Simulation summary

| compound | symmetry | case | method | remark | result |
|---|---|---|---|---|---|
| Nb2MoNi | Fm-3m | - | DFT (PBEsol) | - | density 9.249 g/cm³; mean distance to the nearest neighbour 2.708 Å; lattice constant a 6.253 Å; mean distance from the Ni site to its 8 nearest neighbours 2.708 Å |
| NaBaAgHfS4 | I-4 | - | DFT (PBEsol) | - | density 4.802 g/cm³; mean distance to the nearest neighbour 2.554 Å; lattice constant a 7.001 Å; lattice constant c 8.113 Å; mean distance from the Hf site to its 4 nearest neighbours 2.383 Å |
| ScHf₄Fe₅ | P4/mmm | - | DFT (PBEsol) | - | density 11.71 g/cm³; mean distance to the nearest neighbour 2.648 Å; lattice constant a 3.088 Å; lattice constant c 15.44 Å; mean distance from the Hf site to its 8 nearest neighbours 2.665 Å |
| Ca₂Cu₃As | R3̄m | - | r2SCAN meta-GGA | - | density 5.370 g/cm³; mean distance to the nearest neighbour 2.765 Å; lattice constant a 5.164 Å; lattice constant c 13.89 Å; mean distance from the Cu site to its 6 nearest neighbours 2.639 Å |
| double perovskite Cs₂AgAsCl₆ | - | - | DFT (PBEsol) | - | density 4.032 g/cm³; mean distance to the nearest neighbour 2.741 Å; lattice constant a 10.29 Å; mean distance from the As site to its 6 nearest neighbours 2.498 Å |
| KCuSe | P4/nmm | - | r2SCAN meta-GGA | - | density 4.401 g/cm³; mean distance to the nearest neighbour 2.783 Å; lattice constant a 4.297 Å; lattice constant c 7.422 Å; mean distance from the Cu site to its 4 nearest neighbours 2.558 Å |
| C₂H₇ClN₄O₄Te | P1̄ | - | HSE06+D3 | - | density 2.346 g/cm³; mean distance to the nearest neighbour 1.209 Å; lattice constant a 5.734 Å; lattice constant b 8.293 Å; lattice constant c 10.05 Å; mean distance from the Te site to its first shell of neighbours 2.071 Å |
| NbSbTe | P4/nmm | - | DFT (PBEsol) | - | density 8.251 g/cm³; mean distance to the nearest neighbour 2.911 Å; lattice constant a 4.171 Å; lattice constant c 7.919 Å; mean distance from the Nb site to its 9 nearest neighbours 2.991 Å |
| InAl4As4Sb | I-4m2 | - | r2SCAN meta-GGA | - | density 4.250 g/cm³; mean distance to the nearest neighbour 2.510 Å; lattice constant a 4.144 Å; lattice constant c 29.32 Å; mean distance from the In site to its 4 nearest neighbours 2.621 Å |
| Mo₄Mn₅CrCo₂ | C2/m | - | r2SCAN meta-GGA | - | density 9.474 g/cm³; mean distance to the nearest neighbour 2.443 Å; lattice constant a 7.973 Å; lattice constant b 4.620 Å; lattice constant c 8.335 Å; β of the conventional cell 108.9 ° |
| Cr₃Fe₃Ga₂ | Pmmm | - | DFT (PBEsol) | doubtful | density 8.266 g/cm³; mean distance to the nearest neighbour 2.447 Å; lattice constant a 3.079 Å; lattice constant b 3.930 Å; lattice constant c 7.685 Å; mean distance from the Cr site to its 12 nearest neighbours 2.565 Å |
| Ca₂InSbO₆ | R3 | - | r2SCAN meta-GGA | - | density 5.341 g/cm³; mean distance to the nearest neighbour 2.070 Å; lattice constant a 5.640 Å; lattice constant c 13.97 Å; mean distance from the Ca site to its 6 nearest neighbours 2.422 Å |
| L12 Pd₃Sn | Pm3̄m | -1% biaxial strain parallel to (001) | r2SCAN meta-GGA | - | density 11.45 g/cm³; mean distance to the nearest neighbour 2.801 Å; shortest distance from Sn to its first shell of neighbours 2.801 Å; longest distance from Sn to its first shell of neighbours 2.832 Å; strain normal to the (001) plane 1.157 % |
| Li2Au2SeS | C2/m | +0.5% biaxial strain in the (010) plane | HSE06 hybrid DFT | - | density 5.966 g/cm³; mean distance to the nearest neighbour 2.403 Å; shortest distance from Li to its first shell of neighbours 2.438 Å; longest distance from Li to its first shell of neighbours 3.173 Å; strain normal to the (010) plane -0.464 % |
| BaSCl | C2/m | - | HSE06 hybrid DFT | - | density 3.709 g/cm³; mean distance to the nearest neighbour 2.733 Å; lattice constant a 6.977 Å; lattice constant b 6.673 Å; lattice constant c 7.977 Å; β of the conventional cell 98.97 ° |
| Ta₂ReS₃Se₃ | Cm | - | r2SCAN+D3(BJ) | - | density 8.123 g/cm³; mean distance to the nearest neighbour 2.463 Å; lattice constant a 12.76 Å; lattice constant b 3.316 Å; lattice constant c 9.965 Å; β of the conventional cell 121.3 ° |
| sillenite Bi₁₂ZrO₂₀ | - | - | HSE06 hybrid DFT | - | density 8.916 g/cm³; mean distance to the nearest neighbour 2.067 Å; lattice constant a 10.28 Å; mean distance from the Zr site to its 4 nearest neighbours 1.971 Å |
| Sr3TiPbO7 | I4mm | - | HSE06 hybrid DFT | - | density 6.130 g/cm³; mean distance to the nearest neighbour 2.136 Å; lattice constant a 4.074 Å; lattice constant c 20.56 Å; mean distance from the Pb site to its 6 nearest neighbours 2.079 Å |
| TaV₆ | I4/mmm | - | r2SCAN meta-GGA | - | density 8.252 g/cm³; mean distance to the nearest neighbour 2.601 Å; lattice constant a 3.032 Å; lattice constant c 21.30 Å; mean distance from the V site to its 8 nearest neighbours 2.613 Å |
| Nb2WGe2 | P4/mbm | - | r2SCAN meta-GGA | - | density 10.58 g/cm³; mean distance to the nearest neighbour 2.593 Å; lattice constant a 6.714 Å; lattice constant c 3.587 Å; mean distance from the Nb site to its 6 nearest neighbours 2.675 Å |
| La₃Zn₂Hg₄ | C2/m | - | DFT (PBEsol) | - | density 10.33 g/cm³; mean distance to the nearest neighbour 2.904 Å; lattice constant a 11.05 Å; lattice constant b 4.851 Å; lattice constant c 9.073 Å; β of the conventional cell 116.9 ° |
| Ca₂NiPtO₆ | P3̄m1 | - | DFT (PBEsol) | - | density 5.923 g/cm³; mean distance to the nearest neighbour 1.997 Å; lattice constant a 5.195 Å; lattice constant c 5.157 Å; mean distance from the Ca site to its first shell of neighbours 2.831 Å |
| CaInF₆ | Fm3̄m | -3% biaxial strain parallel to (001) | r2SCAN meta-GGA | - | density 2.919 g/cm³; mean distance to the nearest neighbour 2.061 Å; shortest distance from Ca to its first shell of neighbours 2.163 Å; longest distance from Ca to its first shell of neighbours 2.262 Å; strain normal to the (001) plane 0.738 % |
| Lu₅IrIn₄ | P4/mmm | - | r2SCAN meta-GGA | - | density 10.72 g/cm³; mean distance to the nearest neighbour 3.119 Å; lattice constant a 3.363 Å; lattice constant c 20.90 Å; mean distance from the Lu site to its first shell of neighbours 3.199 Å |